Calculated properties

| Crystal | System | Method | Remark | ⟨E_ads⟩ per O, reference H₂O(g) − H₂(g), negative if exothermic [eV] |
|---|---|---|---|---|
| a layer of atomic O on the Si-terminated C49-TiSi2(021) surface | axes a < c < b, 4.9 O atoms/nm² | r2SCAN+rVV10 on rescaled rev-vdW-DF2 geometries | the same calculation in rev-vdW-DF2 missed its lab check on pure metals; the real surface would probably be partly covered by its own adatoms | -1.36 |